Simulation summary

crystal	space group	system	theory	remark	result
Bi2C2GaInO2	P3m1	in the Y2InGaC2O2 lattice	HLE17	-	hole conductivity effective mass (directional harmonic mean) 0.752 m_0
Na2TlNbO4	I-42m	+1% biaxial strain in the (110) plane	optB86b-vdW	-	hole conductivity effective mass (directional harmonic mean) 2.870 m_0
Br6CdSi	R-3	-	AM05	doubtful	hole conductivity effective mass (directional harmonic mean) 1.310 m_0
C3H20N4Te10	Fmm2	-	r2SCAN+D3(BJ)	doubtful	hole conductivity effective mass (directional harmonic mean) 2.120 m_0
C5H10N2O5	C2/c	at 1.5 GPa	r2SCAN+D3(BJ)	doubtful	hole conductivity effective mass (directional harmonic mean) 7.260 m_0
GeMgP2	I-42d	under biaxial strain of +2% in the (001) plane	PBEsol+D3	-	hole conductivity effective mass (directional harmonic mean) 0.267 m_0; E_strain 3.299 meV/atom; average in-plane stress (tensile positive) 1.212 GPa
ReTaTe4	Pmmn	-	rev-vdW-DF2	doubtful	hole conductivity effective mass (directional harmonic mean) 1.406 m_0
CaCl6Pd	R-3m	-	HLE17	-	hole conductivity effective mass (directional harmonic mean) 3.421 m_0